First-principles data

When AlGaHfMoO8 (Cm) is calculated with r²SCAN (remark: doubtful: the cell and its end members may not have kept one structure), the excess enthalpy over a mechanical mixture of Cm Ga₂HfMoO₈ and Cm Al₂HfMoO₈ is 1.967 meV per atom.